Calculated properties

[r²SCAN+rVV10] NbPd₃(001) on Cu₂ZnGeSe₄(001) (remark: this method failed a lab check: work of separation): separation work = 2.37 J m⁻²
[r²SCAN+rVV10] HfN(100) on TaB₂(101̄2): separation work = 4.18 J m⁻², shortest interfacial contact distance = 2.23 Å, Φ(HfN) − Φ(TaB₂) = -1.89 eV
[r²SCAN+rVV10 with HSE06 band edges] CaTiO₃(001)/GaAs(110) heterostructure: ΔEv (CaTiO₃ relative to GaAs) = -3.66 eV, ΔEc (CaTiO₃ relative to GaAs) = -1.04 eV
[r²SCAN+rVV10 with HSE06 band edges] ZnSiAs₂(110)/AgAlS₂(110) heterostructure, fit 2 (remark: this method missed its lab check): ΔEv (ZnSiAs₂ relative to AgAlS₂) = 1.21 eV, ΔEc (ZnSiAs₂ relative to AgAlS₂) = -0.29 eV
[r²SCAN+rVV10 with HSE06 band edges] HfS₂(0001)/AlN(0001)A heterostructure: ΔEv (HfS₂ relative to AlN) = 2.75 eV, ΔEc (HfS₂ relative to AlN) = -1.05 eV
[r²SCAN+rVV10] LiPb(112̄0) on rhombohedral GeTe(112̄0) (remark: this method failed a lab check: work of separation): separation work = 0.72 J m⁻²
[r²SCAN with HSE06 band edges] NbRh3 on 6H-SiC(0001) (remark: this method failed its lab check): Schottky barrier height for electrons = 1.59 eV, Schottky barrier height for holes = 1.32 eV
[r²SCAN+rVV10] Pd₂B(010) on BaSrTi₂O₆(100) [perovskite (110)] (remark: this method failed a lab check: work of separation): separation work = 1.10 J m⁻²
[r²SCAN+rVV10] bilayer arsenic (group 64): interfacial work of separation = 0.416 J m⁻², shear stiffness Ks = 14.0 GPa/nm, interlayer gap between outermost atomic planes = 3.182 Å
[r²SCAN+rVV10] monolayer ZrNCl on Ti(10-11) (remark: the sheet didn't stay whole): unrelaxed work of separation W_sep = 1.483 J m⁻², interfacial spacing = 2.201 Å, WF of the contact = 4.217 eV, vacuum level with the sheet relative to that without it = 0.157 eV
[r²SCAN] LaCu₂ on top of Si(001): interface energy per unit area = -0.51 J m⁻²
[r²SCAN] Y₃Si₅ on top of 4H-SiC(0001): interface energy per unit area = 1.70 J m⁻²
[r²SCAN+rVV10 with HSE06 band edges] TaAs₂(100)/Na₂S(111) interface (remark: this method failed a lab check: a barrier's change between two metals on one substrate): Schottky barrier height for electrons = 1.09 eV, Schottky barrier height for holes = 2.49 eV
[r²SCAN+rVV10] ScPt(110) on Ta₃N₅(001): shortest interfacial contact distance = 2.09 Å, potential step due to the interface dipole = 0.37 eV
[r²SCAN with HSE06 band edges] Pb on ZnTe(110) (remark: this method failed a lab check: a barrier's change between two contacts on one III–V crystal; this method failed a lab check: a barrier's change between two nitrides or other such compounds on Si or Ge): Schottky barrier height for electrons = 1.18 eV, Schottky barrier height for holes = 0.78 eV
[r²SCAN] NiSi(100) film on Si(111) substrate, Y on the Ni site at the interface, 0.65·10¹⁴ at./cm² (remark: another sort of site lies lower; the contact is strongly strained; an idealized interface; this method failed its lab check): energy to transfer the dopant from the NiSi interior to the interface = -2.22 eV